{"formula": "Zn7Cu", "sg": "Fmmm", "case": "(010) plane strained biaxially by -3%", "xc": "HSE06", "remark": "doubtful: the k-mesh, or the interpolation on it, may be too coarse", "density of states N(E) averaged over approximately E_F ± 0.2 eV [states/eV per atom]": 0.276}
{"formula": "MnPtFe6", "sg": "P-6m2", "xc": "r2SCAN", "density of states N(E) averaged over approximately E_F ± 0.2 eV [states/eV per atom]": 0.824, "spin polarisation near the Fermi level [%]": -64.93, "largest local magnetic moment (spin contribution) [μB]": 3.720}
{"formula": "NbAu2", "sg": "Fd-3m", "xc": "r2SCAN", "density of states N(E) averaged over approximately E_F ± 0.2 eV [states/eV per atom]": 1.509, "G_VRH [GPa]": 28.35, "Young's modulus E in the Hill approximation [GPa]": 80.78, "elastic constant C11 [GPa]": 232.6, "elastic constant C12 [GPa]": 151.2, "elastic constant C44 [GPa]": 22.18}
{"formula": "TiSe", "sg": "P6_3/mmc", "case": "in the TiPo lattice", "xc": "r2SCAN", "density of states N(E) averaged over approximately E_F ± 0.2 eV [states/eV per atom]": 1.237, "Fermi-surface average of v_F [10⁵ m/s]": 1.706}
{"formula": "ZrTiVN3", "sg": "P3m1", "case": "(0001) plane strained biaxially by +1.6%", "xc": "r2SCAN", "density of states N(E) averaged over approximately E_F ± 0.2 eV [states/eV per atom]": 0.526, "ΔE vs. the undeformed cell [meV/atom]": 7.155, "average in-plane stress (tensile positive) [GPa]": 6.814}
{"formula": "BaSrCuP2", "sg": "Cmc21", "case": "-1% biaxial strain in the (001) plane", "xc": "HSE06", "density of states N(E) averaged over approximately E_F ± 0.2 eV [states/eV per atom]": 0.381}
{"formula": "tetragonal SrRuO3", "sg": "I4/mcm", "xc": "r²SCAN-L", "density of states N(E) averaged over approximately E_F ± 0.2 eV [states/eV per atom]": 0.288, "spin polarisation near the Fermi level [%]": -77.05, "largest local magnetic moment (spin contribution) [μB]": 1.380, "measured": "SrRuO3 (perovskite, Pnma): ordered moment = 1.4 μB (for Ru, neutron diffraction)"}
{"formula": "Ni8Ga", "sg": "I4/mmm", "xc": "r2SCAN", "density of states N(E) averaged over approximately E_F ± 0.2 eV [states/eV per atom]": 1.007, "spin polarisation near the Fermi level [%]": -62.78, "G_VRH [GPa]": 94.54, "Young's modulus E in the Hill approximation [GPa]": 246.5, "elastic constant C11 [GPa]": 366.6, "elastic constant C12 [GPa]": 92.14}